DFT results

Within r²SCAN+rVV10, SnIn₂MgS₄ (I4̄2m, no. 121) is found to have a formation energy per atom of -0.73 eV/atom.
FeNbW (Imma, no. 74) was studied in HSE06 (remark: doubtful), where its formation energy per atom equals 0.44 eV/atom.
Within LDA, GaMn₂C MAX phase (P6₃/mmc, no. 194) is found to have a formation energy per atom of -0.19 eV/atom.
Within rMS-RPBEl, SnKAs (R3m, no. 160) is found to have a formation energy per atom of -0.38 eV/atom.